Computed values

Task: estimate the r2SCAN+rVV10 shifted to the HSE06 gap result for C14H12MnN6O6 in P21/c.
Answer: refractive index at long wavelengths 1.81, electronic permittivity 3.28, refractive index at 589 nm 1.86, birefringence at long wavelengths 0.287, birefringence at 589 nm 0.317 and Abbe number 21

Task: estimate the r2SCAN shifted to the HSE06 gap result for SnSr$_{2}$S$_{5}$ in P2$_{1}$2$_{1}$2.
Answer: refractive index at long wavelengths 2.39, electronic permittivity 5.70, refractive index at 589 nm 2.55, birefringence at long wavelengths 0.076, birefringence at 589 nm 0.098 and onset of direct absorption at 1 per μm 2.70 eV

Task: estimate the r2SCAN+rVV10 shifted to the HSE06 gap result for NaK$_{2}$As in P6$_{3}$/mmc.
Answer: refractive index at long wavelengths 2.54, electronic permittivity 6.44, refractive index at 589 nm 3.09, birefringence at long wavelengths 0.042, birefringence at 589 nm 0.124 and onset of direct absorption at 1 per μm 1.00 eV

Q: What does r2SCAN+rVV10 shifted to the HSE06 gap give for YAg5Te4 in Immm?
A: The refractive index at long wavelengths is 3.26, the electronic permittivity is 10.6, the refractive index at 589 nm is 3.63, the birefringence at long wavelengths is 0.353, the birefringence at 589 nm is 0.694 and the onset of direct absorption at 1 per μm is 0.78 eV.

Q: What does r2SCAN shifted to the HSE06 gap give for InCmS$_{3}$ in Pmc2$_{1}$?
A: The refractive index at long wavelengths is 2.67, the electronic permittivity is 7.12, the refractive index at 589 nm is 2.92, the birefringence at long wavelengths is 0.054, the birefringence at 589 nm is 0.114 and the onset of direct absorption at 1 per μm is 2.41 eV.

Task: estimate the r2SCAN shifted to the HSE06 gap result for BaSr4H10 in R-3m.
Answer: refractive index at long wavelengths 1.79, electronic permittivity 3.22, refractive index at 589 nm 1.85, birefringence at long wavelengths 0.001, birefringence at 589 nm 0.001 and onset of direct absorption at 1 per μm 3.37 eV

Q: What does r2SCAN shifted to the HSE06 gap give for AuRhS$_{2}$O$_{8}$ in C2/m?
A: The refractive index at long wavelengths is 1.93, the electronic permittivity is 3.73, the refractive index at 589 nm is 2.05, the birefringence at long wavelengths is 0.103, the birefringence at 589 nm is 0.181 and the onset of direct absorption at 1 per μm is 2.68 eV.

Q: What does r2SCAN shifted to the HSE06 gap give for Rh$_{3}$Tl$_{2}$LiF$_{12}$ in R$\bar{3}$m?
A: The refractive index at long wavelengths is 1.79, the electronic permittivity is 3.22, the refractive index at 589 nm is 1.84, the birefringence at long wavelengths is 0.044, the birefringence at 589 nm is 0.072 and the Abbe number is 20.